* amorphous In-Ga oxide (In:Ga = 1:5), Ga atom (bonded to 4 O at 1.80 to 1.91 Å), defect-free, quenched sample 2: LAK on r²SCAN geometries (remark: such values missed their lab check; a learned potential made the glass) C_Q(⁷¹Ga) 16.1 MHz
* amorphous-phase Ga₂O₃, Ga atom (bonded to 4 O; to 5 O without the defect; 2.38 Å from the defect) at an O vacancy (charge +2; the missing O was bonded to 3 Ga; nearest metals Ga at 2.4 Å, Ga at 2.4 Å, Ga at 3.0 Å, Ga at 3.2 Å and Ga at 3.5 Å): DFT (r2SCAN) (remark: such values missed their lab check; a learned potential made the glass; includes a lasting rearrangement of the glass; the sign means little, as η is near 1) C_Q(⁷¹Ga) 22.0 MHz, EFG tensor asymmetry 0.96
* a-InGaZnO₄ model prepared by cooling at 3 K/ps, Ga atom (bonded to 5 O; 1.60 Å from the defect) at an O vacancy holding one H (charge +1; as H on metal; the missing O was bonded to 3 Ga; nearest metals Ga at 1.6 Å, Ga at 2.1 Å, Ga at 2.7 Å, Ga at 2.8 Å and In at 3.3 Å): LAK on r²SCAN geometries (remark: such values missed their lab check; a learned potential made the glass; includes a lasting rearrangement of the glass) C_Q(⁷¹Ga) -9.1 MHz
* amorphous phase of In-Ga-Zn-O with 2:1:1 cation stoichiometry, Ga atom (bonded to 4 O; 2.91 Å from the defect) at interstitial H (charge +1; as a hydroxyl; nearest metals Ga at 2.4 Å, In at 2.7 Å, In at 2.8 Å, Ga at 2.9 Å and Zn at 3.0 Å): HSE06 on r²SCAN geometries (remark: such values missed their lab check; a learned potential made the glass) C_Q(⁷¹Ga) 14.6 MHz
* amorphous ternary oxide containing indium and gallium in a mole ratio of 1 to 1, Ga atom (bonded to 5 O; 3.22 Å from the defect) at an O vacancy holding two H (charge 0; as two H on metals; the missing O was bonded to 1 In and 2 Ga; nearest metals Ga at 1.9 Å, Ga at 2.0 Å, In at 2.2 Å, In at 3.2 Å and Ga at 3.2 Å): DFT (r2SCAN) (remark: such values missed their lab check; a learned potential made the glass; the sign means little, as η is near 1) C_Q(⁷¹Ga) -19.0 MHz, EFG tensor asymmetry 0.99
* amorphous phase of In-Ga-Zn-O with 1:1:2 cation stoichiometry, Ga atom (bonded to 4 O; 3.93 Å from the defect) at interstitial H (charge +1; as a hydroxyl; nearest metals In at 2.5 Å, Zn at 2.5 Å, Zn at 2.5 Å, Ga at 2.9 Å and In at 3.2 Å): LAK on r²SCAN geometries (remark: such values missed their lab check; a learned potential made the glass) C_Q(⁷¹Ga) 12.8 MHz
* amorphous phase of In-Ga-Zn-O with 1:4:1 cation stoichiometry, Ga atom (with a share of the trapped electrons; neighbours O at 1.86, 1.91 and 1.97 Å; nearest metal Ga at 2.44 Å; 1.61 Å from the defect) at an O vacancy holding one H (charge -1; as H on metal; the missing O was bonded to 3 Ga; nearest metals Ga at 1.5 Å, Ga at 1.6 Å, Ga at 2.1 Å, Ga at 2.7 Å and Ga at 3.4 Å): HSE06 on r²SCAN geometries (remark: such values missed their lab check; a learned potential made the glass; metals trap two of the electrons, and in HSE06 such forms are almost never as stable as charge +1) C_Q(⁷¹Ga) -28.6 MHz, EFG tensor asymmetry 0.76
* amorphous phase of In-Ga-Zn-O with 1:3:6 cation stoichiometry, Ga atom (bonded to 4 O; 3.94 Å from the defect) at an O vacancy (charge +2; the missing O was bonded to 1 Ga and 3 Zn; nearest metals Zn at 1.9 Å, Zn at 2.4 Å, Ga at 2.8 Å, Zn at 3.0 Å and Zn at 3.1 Å): HSE06 on r²SCAN geometries (remark: such values missed their lab check; a learned potential made the glass) C_Q(⁷¹Ga) 15.3 MHz
* amorphous phase of In-Ga-Zn-O with 2:2:1 cation stoichiometry, Ga atom (bonded to 5 O at 1.85 to 2.03 Å), pristine structure from quench run 7: LAK on r²SCAN geometries (remark: such values missed their lab check; a learned potential made the glass) C_Q(⁷¹Ga) 14.7 MHz
* amorphous phase of In-Ga-Zn-O with 1:3:2 cation stoichiometry, Ga atom (bonded to 4 O at 1.82 to 1.89 Å) (the highest in coupling of 3 such), pristine structure from quench run 1: DFT (r2SCAN) (remark: such values missed their lab check; a learned potential made the glass) C_Q(⁷¹Ga) 22.3 MHz, EFG tensor asymmetry 0.22
* amorphous phase of In-Ga-Zn-O with 5:1:3 cation stoichiometry, Ga atom (bonded to 4 O at 1.83 to 1.87 Å), pristine structure from quench run 1: HSE06 on r²SCAN geometries (remark: such values missed their lab check; a learned potential made the glass) C_Q(⁷¹Ga) 17.7 MHz
* amorphous In-Ga oxide (In:Ga = 3:1), Ga atom (bonded to 4 O; to 5 O without the defect; 2.44 Å from the defect) at an O vacancy holding one H (charge +1; as H on metal; the missing O was bonded to 1 In and 2 Ga; nearest metals Ga at 1.7 Å, In at 2.2 Å, Ga at 2.4 Å, Ga at 2.7 Å and Ga at 3.5 Å): DFT (r2SCAN) (remark: such values missed their lab check; a learned potential made the glass) C_Q(⁷¹Ga) -20.0 MHz, EFG tensor asymmetry 0.80
* amorphous ternary oxide containing gallium and zinc in a mole ratio of 1 to 5, Ga atom (bonded to 4 O at 1.78 to 1.97 Å), pristine structure from quench run 1: LAK on r²SCAN geometries (remark: such values missed their lab check; a learned potential made the glass) C_Q(⁷¹Ga) 26.9 MHz
* amorphous ternary oxide containing gallium and zinc in a mole ratio of 1 to 1, Ga atom (bonded to 6 O; to 5 O without the defect; 3.49 Å from the defect) at an O vacancy (charge +2; the missing O was bonded to 1 Ga and 2 Zn; nearest metals Ga at 1.8 Å, Zn at 2.1 Å, Zn at 2.2 Å, Ga at 3.2 Å and Zn at 3.5 Å): DFT (r2SCAN) (remark: such values missed their lab check; a learned potential made the glass) C_Q(⁷¹Ga) -17.6 MHz, EFG tensor asymmetry 0.34
* amorphous phase of In-Ga-Zn-O with 3:1:1 cation stoichiometry, Ga atom (bonded to 4 O; 2.40 Å from the defect) at interstitial H (charge +1; as a hydroxyl; nearest metals Ga at 2.4 Å, Zn at 2.7 Å, Zn at 2.8 Å, Zn at 2.9 Å and Ga at 3.0 Å): DFT (r2SCAN) (remark: such values missed their lab check; a learned potential made the glass) C_Q(⁷¹Ga) 18.9 MHz, EFG tensor asymmetry 0.55
* amorphous phase of In-Ga-Zn-O with 4:2:3 cation stoichiometry, Ga atom (bonded to 4 O; 3.75 Å from the defect) at an O vacancy holding one H (charge +1; as H on metal; the missing O was bonded to 2 In and 1 Ga; nearest metals Ga at 1.7 Å, In at 2.2 Å, In at 2.3 Å, Zn at 2.7 Å and Zn at 3.5 Å): LAK on r²SCAN geometries (remark: such values missed their lab check; a learned potential made the glass) C_Q(⁷¹Ga) 16.1 MHz
* amorphous phase of In-Ga-Zn-O with 10:1:1 cation stoichiometry, Ga atom (bonded to 4 O at 1.79 to 1.86 Å), pristine structure from quench run 1: r²SCAN with semicore states (remark: such values missed their lab check; a learned potential made the glass) C_Q(⁷¹Ga) -19.5 MHz
* amorphous ternary oxide containing indium and gallium in a mole ratio of 2 to 1, Ga atom (bonded to 5 O; to 6 O without the defect; 2.30 Å from the defect) at an O vacancy (charge 0; the missing O was bonded to 1 In and 2 Ga; nearest metals Ga at 2.0 Å, In at 2.1 Å, Ga at 2.3 Å, In at 2.4 Å and In at 3.2 Å): LAK on r²SCAN geometries (remark: such values missed their lab check; a learned potential made the glass) C_Q(⁷¹Ga) -23.0 MHz
* amorphous In-Ga-Zn oxide (In:Ga:Zn = 1:1:4), Ga atom (bonded to 4 O; 2.84 Å from the defect) at an O vacancy (charge +2; the missing O was bonded to 1 In, 1 Ga and 1 Zn; nearest metals In at 2.2 Å, Zn at 2.3 Å, Ga at 2.8 Å, Zn at 3.1 Å and Zn at 3.4 Å): DFT (r2SCAN) (remark: such values missed their lab check; a learned potential made the glass) C_Q(⁷¹Ga) 24.6 MHz, EFG tensor asymmetry 0.38
* amorphous In-Ga oxide (In:Ga = 1:2), Ga atom (bonded to 5 O at 1.87 to 1.99 Å), defect-free, quenched sample 2: DFT (r2SCAN) (remark: such values missed their lab check; a learned potential made the glass) C_Q(⁷¹Ga) -6.1 MHz, EFG tensor asymmetry 0.51
* amorphous In-Ga-Zn oxide (In:Ga:Zn = 2:3:1), Ga atom (bonded to 5 O; 2.51 Å from the defect) at an O vacancy holding two H (charge +2; as one H on metal and a hydroxyl; the missing O was bonded to 1 In and 2 Ga; nearest metals Ga at 2.0 Å, In at 2.0 Å, Ga at 2.5 Å, Zn at 3.5 Å and Ga at 3.5 Å): LAK on r²SCAN geometries (remark: such values missed their lab check; a learned potential made the glass) C_Q(⁷¹Ga) -10.2 MHz
* amorphous ternary oxide containing gallium and zinc in a mole ratio of 5 to 1, Ga atom (bonded to 5 O; to 6 O without the defect; 2.12 Å from the defect) at an O vacancy (charge +2; the missing O was bonded to 3 Ga and 1 Zn; nearest metals Ga at 2.1 Å, Ga at 2.3 Å, Ga at 2.8 Å, Zn at 2.9 Å and Ga at 3.1 Å): DFT (r2SCAN) (remark: such values missed their lab check; a learned potential made the glass; includes a lasting rearrangement of the glass) C_Q(⁷¹Ga) 20.9 MHz, EFG tensor asymmetry 0.62
* amorphous phase of In-Ga-Zn-O with 3:2:1 cation stoichiometry, Ga atom (bonded to 5 O; 3.53 Å from the defect) at an O vacancy holding one H (charge +1; as H on metal; the missing O was bonded to 2 In and 2 Ga; nearest metals In at 2.0 Å, Ga at 2.3 Å, In at 2.3 Å, Ga at 2.4 Å and In at 2.9 Å): HSE06 on r²SCAN geometries (remark: such values missed their lab check; a learned potential made the glass) C_Q(⁷¹Ga) 20.4 MHz